Compound; Case; Method; Remark; Result
the gas-phase ligand exchange SiH(N(CH3)2)3 + Zn(C2H5)2 → Si(CH2CH3)(N(CH3)2)3 + ZnH(C2H5); -; PBE0-D3(BJ)//ωB97X-D3(BJ); not checked against measurements; enthalpy of activation at 298 K (singlet pathway, from separated reactants) 89.0 kJ mol⁻¹
gas-phase ligand exchange Sb(N(CH₃)₂)3 + AlH₃ → SbH(N(CH₃)₂)2 + AlH₂(N(CH₃)₂); -; r2SCAN-D4//ωB97X-D3(BJ); "not checked against measurements; the saddle lies below the separated products"; enthalpy of activation at 298 K (singlet pathway, from separated reactants) -99.4 kJ mol⁻¹
gas-phase oxidative addition TaHCp2 + HF → TaH2Cp2F; -; PBE0-D3(BJ)//ωB97X-D3(BJ); "the same calculation in ωB97M-V missed its lab check on activation energies; strong spin-orbit coupling is left out"; enthalpy of activation at 298 K (singlet pathway, from separated reactants) -20.2 kJ mol⁻¹
protonolysis reaction MoF₅(g) + HCOOH(g) → Mo(HCOO)F₄(g) + HF(g); -; CCSD(T)//ωB97X-D3(BJ); "the same calculation in ωB97M-V missed its lab check on activation energies; a lower saddle may exist; its basis overbinds saddles with such heavy atoms, so the barrier is probably too low"; enthalpy of activation at 298 K (doublet pathway, from separated reactants) -22.0 kJ mol⁻¹
protonolysis reaction WO(NH₂)₃F(g) + NH₃(g) → WO(NH₂)₄(g) + HF(g); -; PBE0-D3(BJ)//ωB97X-D3(BJ); "the same calculation in ωB97M-V missed its lab check on activation energies; the saddle lies below the separated products"; enthalpy of activation at 298 K (singlet pathway, from separated reactants) 62.8 kJ mol⁻¹
protonolysis reaction Ga(C₂H₅)₂(NH₂)(g) + NH₃(g) → Ga(C₂H₅)(NH₂)₂(g) + C₂H₆(g); -; ωB97M-V//ωB97X-D3(BJ); this method missed its lab check on activation energies; enthalpy of activation at 298 K (singlet pathway, from separated reactants) 89.9 kJ mol⁻¹
the gas-phase protolysis HfCl4 + PH3 → Hf(PH2)Cl3 + HCl; -; r2SCAN-D4//ωB97X-D3(BJ); "the same calculation in ωB97M-V missed its lab check on activation energies; the saddle lies below the separated products"; enthalpy of activation at 298 K (singlet pathway, from separated reactants) 131.4 kJ mol⁻¹
reaction Ga(CH₃)₃(g) + Si₂Cl₆(g) → Ga(SiCl₃)(CH₃)₂(g) + SiCl₃CH₃(g); -; PBE0-D3(BJ)//ωB97X-D3(BJ); not checked against measurements; enthalpy of activation at 298 K (singlet pathway, from separated reactants) 96.6 kJ mol⁻¹
vapour-phase ligand metathesis SiH₂Cl₂ + SiH₄ → 2 SiH₃Cl; -; CCSD(T)//ωB97X-D3(BJ); not checked against measurements; enthalpy of activation at 298 K (singlet pathway, from separated reactants) 184.9 kJ mol⁻¹
exchange reaction SiHCl(CH₃)₂(g) + Al(CH₃)₃(g) → SiH(CH₃)₃(g) + Al(CH₃)₂Cl(g); -; ωB97M-V//ωB97X-D3(BJ); not checked against measurements; enthalpy of activation at 298 K (singlet pathway, from separated reactants) 75.4 kJ mol⁻¹
protonolysis reaction AlH(CH₃)₂(g) + PH₃(g) → AlH(CH₃)(PH₂)(g) + CH₄(g); -; CCSD(T)//ωB97X-D3(BJ); the same calculation in ωB97M-V missed its lab check on activation energies; enthalpy of activation at 298 K (singlet pathway, from separated reactants) 91.1 kJ mol⁻¹
protonolysis reaction WCl₂F₄(g) + HCl(g) → WCl₃F₃(g) + HF(g); -; CCSD(T)//ωB97X-D3(BJ); "the same calculation in ωB97M-V missed its lab check on activation energies; its basis overbinds saddles with such heavy atoms, so the barrier is probably too low"; enthalpy of activation at 298 K (singlet pathway, from separated reactants) 101.2 kJ mol⁻¹
gas-phase HBr activation by Pt(CH₃)₂(CO)₂ through oxidative addition to yield PtH(CH₃)₂Br(CO)₂; -; CCSD(T)//ωB97X-D3(BJ); "the same calculation in ωB97M-V missed its lab check on activation energies; its basis overbinds saddles with such heavy atoms, so the barrier is probably too low"; enthalpy of activation at 298 K (singlet pathway, from separated reactants) 101.0 kJ mol⁻¹
protolysis reaction WBr₅(g) + CH₃CH(CH₃)OH(g) → W(CH₃CH(CH₃)O)Br₄(g) + HBr(g); -; r2SCAN-D4//ωB97X-D3(BJ); "the same calculation in ωB97M-V missed its lab check on activation energies; strong spin-orbit coupling is left out"; enthalpy of activation at 298 K (doublet pathway, from separated reactants) -23.6 kJ mol⁻¹
the gas-phase protolysis TaI5 + (CH3)3CNH2 → Ta((CH3)3CNH)I4 + HI; -; PW6B95-D3(BJ)//ωB97X-D3(BJ); the same calculation in ωB97M-V missed its lab check on activation energies; enthalpy of activation at 298 K (singlet pathway, from separated reactants) 33.3 kJ mol⁻¹
gas-phase H/Cl exchange between molybdenocene dihydride and TiCl₄, forming Cp2MoHCl and TiHCl₃; -; PW6B95-D3(BJ)//ωB97X-D3(BJ); "not checked against measurements; the saddle lies below the separated products"; enthalpy of activation at 298 K (singlet pathway, from separated reactants) 68.4 kJ mol⁻¹
gas-phase PH₃ activation by RhCl(CO)₂ through oxidative addition to yield RhH(PH₂)Cl(CO)₂; -; CCSD(T)//ωB97X-D3(BJ); "the same calculation in ωB97M-V missed its lab check on activation energies; its basis overbinds saddles with such heavy atoms, so the barrier is probably too low"; enthalpy of activation at 298 K (singlet pathway, from separated reactants) -45.2 kJ mol⁻¹
the gas-phase abstraction Rh(EtCp)(CO)2 + Br → Rh(cyclo[C(CHCH3)CHCHCHCH])(CO)2 + HBr; -; PBE0-D3(BJ)//ωB97X-D3(BJ); "the same calculation in ωB97M-V missed its lab check on activation energies; the saddle lies below the separated products"; enthalpy of activation at 298 K (doublet pathway, from separated reactants) -32.9 kJ mol⁻¹
reaction BBr₃(g) + SiH₂Cl₂(g) → BBr₂SiHCl₂(g) + HBr(g); -; PBE0-D3(BJ)//ωB97X-D3(BJ); not checked against measurements; enthalpy of activation at 298 K (singlet pathway, from separated reactants) 124.2 kJ mol⁻¹
protonolysis reaction SiH(OCH₃)₃(g) + H₂(g) → SiH₂(OCH₃)₂(g) + CH₃OH(g); -; PW6B95-D3(BJ)//ωB97X-D3(BJ); the same calculation in ωB97M-V missed its lab check on activation energies; enthalpy of activation at 298 K (singlet pathway, from separated reactants) 213.9 kJ mol⁻¹
gas-phase ligand exchange Ni(acac)2 + SiH(CH3)3 → NiH(acac) + Si(CH3)3(OC(CH3)(CHC(CH3)(O))); acac: acetylacetonate; PW6B95-D3(BJ)//ωB97X-D3(BJ); "not checked against measurements; the saddle lies below the separated products; a ground state's spin is unsure"; activation enthalpy at 298 K relative to the separated reactants on the triplet surface 70.9 kJ mol⁻¹
protonolysis reaction Ta(CH₃O)(CH₃)₂Cl₂(g) + CH₃OH(g) → Ta(CH₃O)₂(CH₃)Cl₂(g) + CH₄(g); -; PW6B95-D3(BJ)//ωB97X-D3(BJ); the same calculation in ωB97M-V missed its lab check on activation energies; enthalpy of activation at 298 K (singlet pathway, from separated reactants) 16.9 kJ mol⁻¹
VOCl₃(g) + CH₃CH(CH₃)OH(g) → VO(CH₃CH(CH₃)O)Cl₂(g) + HCl(g); -; PBE0-D3(BJ)//ωB97X-D3(BJ); the same calculation in ωB97M-V missed its lab check on activation energies; enthalpy of activation at 298 K (singlet pathway, from separated reactants) 21.7 kJ mol⁻¹
protonolysis reaction AlH(CH₃)₂(g) + H₂O₂(g) → AlH(CH₃)(OOH)(g) + CH₄(g); -; ωB97M-V//ωB97X-D3(BJ); this method missed its lab check on activation energies; enthalpy of activation at 298 K (singlet pathway, from separated reactants) -8.5 kJ mol⁻¹